beta-Si₃N₄, rhodium on the silicon site (RhSi), spin-1 center in the -1 charge state, symmetry close to C1; DD-PBE0 on HSE06 geometries; net unpaired spin on all nitrogen atoms combined: 0.63 electrons; net unpaired spin on all rhodium atoms combined: 1.27 electrons; net unpaired spin on all silicon atoms combined: 0.10 electrons